Simulation summary

We ran r2SCAN meta-GGA on Va_Ga× in orthorhombic In2GaN3 [C222_1] (24-atom supercell, elemental reference states) and found that its E_form is 7.50 eV. When Va_S× (site 2 of 4) in monoclinic Hg2Zn5S4Se3 [Cm] (42-atom supercell, elemental reference states) is calculated with MACE-MPA-0+D3(BJ) (machine-learned potential), the E_form is 3.92 eV. When Te_Zn× (site 2 of 3) in tetragonal Hg2Zn5Te7 [I-4m2] (28-atom supercell, elemental reference states) is calculated with DFT (PBEsol), the E_form is 2.33 eV. We ran DFT (PBEsol) on Pb_Se× (site 2 of 2) in triclinic ordered PbS0.625Se0.375 [P-1] (32-atom supercell, elemental reference states) (remark: doubtful) and found that its E_form is 2.79 eV.